Computed values

hafnon (HfSiO4), palladium dopant on a silicon site / r2SCAN with HSE06 band edges (remark: less sure for a partly filled d or f shell; the carriers may be the host's own; a charge may not be stable; the host's gap may be too narrow) / transition level above valence band (+2/+1): 0.38 eV / transition level below conduction band (+2/+1): 6.86 eV
BiSbTe3 [#10], germanium dopant on an antimony site, alloy with ordered site occupancies / DD-RSH-CAM + a hydrogenic model with r2SCAN's band mass (remark: an unsure finite-size correction; spin-orbit coupling matters here, and is left out; this method missed its lab check) / transition level above valence band (0/-1): 0.00 eV / transition level below conduction band (0/-1): 0.47 eV